orthorhombic Ti2GaGe3 (Amm2) was studied in r2SCAN, where its formation energy equals -0.45 eV per atom.